otherwise clean GaN(10-10), reaction N2H4(g) + CH3* → N2H3* + CH4(g) (exchange with a surface group; the molecule's H atom bonds to the surface group's C atom, and the rest of the molecule stays on the surface) at a surface Ga atom, a neighbouring N bears H, 1.32 nm² cell / transition-state theory on r2SCAN+rVV10 (remark: not checked against measurements) / decadic logarithm of the rate per available site in 1/s, from the gas phase over the barrier, at 1 Torr and 700 °C 2.4 / decadic logarithm of the rate per available site in 1/s, from the gas phase over the barrier, at 1 Torr and 900 °C 2.3 / decadic logarithm of the rate per available site in 1/s, from the gas phase over the barrier, at 1 Torr and 1100 °C 2.3 / log k (base 10, s⁻¹) referenced to the adsorbed state, T = 700 °C 3.6 / log k (base 10, s⁻¹) referenced to the adsorbed state, T = 900 °C 5.3 / log k (base 10, s⁻¹) referenced to the adsorbed state, T = 1100 °C 6.5
clean GaP(110), etch step SOCl2(g) → Cl (on 1 Ga) + SOCl (on 1 P) (SOCl2 breaking its S-Cl bond), 1.25 nm² cell / r2SCAN+rVV10 (remark: not checked against measurements) / adsorption energy before reaction (negative if bound) -0.81 eV / product energy with respect to the separated reactants -1.79 eV
aqueous cleavage of the Si-N bond of Si(NH2)(OH)2-NH2 (a cluster model of silicon nitride) by the HO2⁻ anion with its O-O bond intact, 3 further explicit waters, etchant at 1 mol/L, associative path / PBE0-D3(BJ)/SMD//B3LYP-D4 (remark: this method missed its lab check) / G(reactant complex) − G(separated reactants) at 25 °C 4.3 kJ/mol / Gibbs free energy of the first transition state (Si-O bond formation) relative to the separated reactants at 25 °C 33.1 kJ/mol / free-energy difference at 25 °C (first intermediate, an adduct, minus separated reactants) 17.3 kJ/mol / Gibbs free energy change from the isolated reactants to the second transition state (involving 2 H transfers) at 25 °C 27.3 kJ/mol / relative free energy at 25 °C of the adduct formed as the second intermediate, with the sum of the isolated reactants set to zero -4.0 kJ/mol / G(TS3, Si-N breaking) − ΣG(isolated reactants) at 25 °C 11.1 kJ/mol
gallium zinc oxide (amorphous, 1 Ga per 1 Zn), O atom (neighbours Ga at 1.90 Å (which has 4 O), Ga at 1.97 Å (5 O), Zn at 2.01 Å (4 O), Zn at 2.12 Å (5 O)), defect-free, quenched sample 2, rearranged to a lower form, 1 eV broadening, energy scale calibrated to ZnO's measured peak / LAK with a full core hole on r2SCAN geometries (remark: not checked against measurements; a learned potential made the glass) / σ_peak (O K-edge absorption, 1st of 3 peaks) 1.27 Mb / X-ray absorption cross-section σ at the 2nd of 3 O K-edge peaks 1.02 Mb / oxygen K-edge X-ray absorption cross section at peak 3 of 3 0.40 Mb
a 4-atom Ni cluster on bare Si(100), with buckled dimers (p(2×2)), unreacted with the surface / r2SCAN+rVV10 in VASP (remark: this method missed its lab check; an atom lies within the surface; may include a change of the surface itself; the lowest form lies wholly beneath the top layer; rests on an intact structure that is metastable against reacting with the surface; the flat form may be barely stable, or a saddle; the flat form isn't level) / energy of the heaped or upright form relative to the flat-lying form 1.73 eV
a free-standing (0001) film of 6 cation layers cut from hexagonal (P-3m1) La2O3, indexed on a 3.9 × 3.9 × 6.1 Å cell, 2×2 cell, bare, doped with 2 N for O and 1 O vacancy per 53 Å² cell, dopants in the middle layers / one-shot HSE06 on r2SCAN+rVV10 orbitals and geometries (remark: not checked against measurements) / E_sol (NH3 in, H2O out) 3.688 eV per N
Sc-terminated ScSi(010) slab with N substituted at one Sc site 2.6 Å below the surface, axes c < a < b, N relaxes off the site / rev-vdW-DF2 (remark: this method missed its lab check on pure metals) / substitutional incorporation energy (N source: gaseous NH3 minus 3/2 H2, Sc sink: crystalline Sc) 3.29 eV
substitutional Ag at a top-layer Al site of the Al-terminated NiAl(100) surface / RPBE on rescaled rev-vdW-DF2 geometries (remark: the same calculation in rev-vdW-DF2 missed its lab check on pure metals) / energy of segregation from the corresponding site 5.7 Å deep to this site (negative if favorable) -1.75 eV